At the PBEsol level, MnFePtCo5 (Pmmm) (uniaxial strain ε = -2.4% along [001]) shows a mean atomic volume of 11.2 Å3/atom.
According to HSE06@PBE, GaAlN2 (R3m) (+3% equibiaxial strain in (0001)) has a calculated minimum direct band gap of 3.347 eV.